Computed values

At the rev-vdW-DF2 level, the reaction Ir(C2H4)* → Ir* + C2H4* on Ir(111) precovered with 3.9 I per nm² (1.03 nm² cell) (remark: this method missed its lab check on clean surfaces' barriers; the clean surface was searched harder than the layer; DFT didn't follow the whole path) shows a change in transition-state energy from the clean surface, with both energies relative to the gas of 0.21 eV.

According to r2SCAN+rVV10//rev-vdW-DF2, the fragmentation of surface-bound Al(CH$_3$)$_3$ into surface-bound Al(CH$_3$)$_2$ and CH$_3$ on the (111) face of rhodium initially covered by 7.0 CH$_3$/nm² (1.01 nm² surface supercell) (remark: the same calculation in rev-vdW-DF2 missed its lab check on clean surfaces' barriers; the saddle has no imaginary mode on a rigid slab; the saddle is mainly another motion than the bond's breaking; the slab's lower magnetic state isn't used; it binds differently on the clean surface) has a change in transition-state energy from the clean surface, with both energies relative to the gas of 2.57 eV.

According to rev-vdW-DF2, the reaction Mo(C6H6)(CO)3* → Mo(C6H6)(CO)2* + CO* on Mo(110) precovered with 11.4 O per nm² (1.75 nm² cell) (remark: this method missed its lab check on clean surfaces' barriers; the layer has a lower arrangement that the search missed; the layer rearranges into a higher form than its reference, and a lower one may exist; the clean surface's cell may differ in width) has a change in transition-state energy from the clean surface, with both energies relative to the gas of 3.24 eV.

According to optB88-vdW//rev-vdW-DF2, the reaction Ru(EtCp)(dmpd)* → Ru(cyclo[C(CHCH3)CHCHCHCH])(dmpd)* + H* on Ru(0001) precovered with 0.6 dmpd per nm² (1.59 nm² cell, dmpd: 2,4-dimethylpentadienyl) (remark: the same calculation in rev-vdW-DF2 missed its lab check on clean surfaces' barriers; it binds differently on the clean surface) has a change in transition-state energy from the clean surface, with both energies relative to the gas of 0.21 eV.